{"compound": "Ir₂WTiY", "space_group": "I-4m2", "method": "DFT-r2SCAN", "resistivity ρ at 300 K [micro-ohm cm]": 26.4}
{"compound": "Hf2PdAl3", "space_group": "R-3m", "system": "on the lattice of Hf2NiAl3", "method": "DFT-r2SCAN", "resistivity ρ at 300 K [micro-ohm cm]": 25.9}
{"compound": "Al₃AgLa₂CaGe₂", "space_group": "Amm2", "method": "DFT-r2SCAN", "resistivity ρ at 300 K [micro-ohm cm]": 137.7}
{"compound": "Al₃N₂As", "space_group": "I-4m2", "system": "on the lattice of Ga3N2As", "method": "DFT-PBEsol", "remark": "doubtful", "resistivity ρ at 300 K [micro-ohm cm]": 84.4}
{"compound": "Zr₃TaC₄", "space_group": "Pm-3m", "system": "on the lattice of TaTi3C4", "method": "DFT-r2SCAN", "resistivity ρ at 300 K [micro-ohm cm]": 9.4}
{"compound": "Ru₆Hf₂B", "space_group": "Fm-3m", "system": "on the lattice of Nb2Ru6B", "method": "DFT-r2SCAN", "resistivity ρ at 300 K [micro-ohm cm]": 33.9}
{"compound": "Al₂AuPt₃Y₂", "space_group": "P3m1", "method": "DFT-r2SCAN", "resistivity ρ at 300 K [micro-ohm cm]": 21.8}
{"compound": "MgLaCu2", "space_group": "P63/mmc", "method": "DFT-PBEsol", "resistivity ρ at 300 K [micro-ohm cm]": 46.7}
{"compound": "Pd₃PtGe₂Si₂", "space_group": "Amm2", "method": "DFT-PBEsol", "resistivity ρ at 300 K [micro-ohm cm]": 11.6}
{"compound": "AuLaSi", "space_group": "Pmmm", "method": "DFT-r2SCAN", "resistivity ρ at 300 K [micro-ohm cm]": 39.0}
{"compound": "BaPdZnGa", "space_group": "R3m", "method": "DFT-PBEsol", "resistivity ρ at 300 K [micro-ohm cm]": 37.3}
{"compound": "Ru₃Pt", "space_group": "Pm-3m", "system": "on the lattice of PtCu3", "method": "DFT-PBEsol", "resistivity ρ at 300 K [micro-ohm cm]": 4.6}